## otherwise H-terminated Si(001)-2×1, those unreacted Si-H bonds that were held in place (14 per cell) around the step Cl* + H* → HCl(g) (with both atoms from the first of two neighbouring top atoms that aren't dimerised (SiH-Cl and SiH-H); each site atom also has an outer H), 2.4 nm² surface cell
finite-field PBEsol results
remark: not checked against measurements; the product may have lower forms; each bond is taken as a local mode
ΣI_IR of their stretches (after the step, E ∥ surface normal): 178 km/mol

## α-cristobalite SiO2(101) with 4.9 single silanols per nm², those unreacted O-H bonds that were held in place (1 per cell) around the step Hf-O-H* + TiCl4 → Hf-O-TiCl3* + HCl (earlier: HfCl4 binds at O-H and loses Cl as HCl, then H2O replaces the grafted group's Cl with OH, releasing HCl (three times)), 1.6 nm² cell
finite-field PBEsol results
remark: not checked against measurements; each bond is taken as a local mode
total IR intensity of their stretching modes before the reaction step (electric field normal to the surface): 9 km/mol